Simulation summary

formula  system  functional  remark  E_sol (most stable site, vs. free gas, < 0 if bound, median of 5 cells) [eV]
densified vitreous SiO2  one CO2 molecule  r2SCAN on r2SCAN+rVV10 geometries  not checked against measurements; the glass is a bond-switching model  0.17
Si46N32C26H28 model of a-SiCN:H at 21 at% H  one CH4 molecule  r2SCAN on r2SCAN+rVV10 geometries  not checked against measurements; the glass is a bond-switching model; for the intact gas, which may also react with the glass; in some cells counted from a lower form of the glass  -0.02
amorphous carbon-doped silicon oxide (SiCOH) with a methyl/Si molar ratio of two thirds (represented by Si27C18O45H54)  one Ne atom  rev-vdW-DF2 on r2SCAN+rVV10 geometries  not checked against measurements; the glass is a bond-switching model  -0.11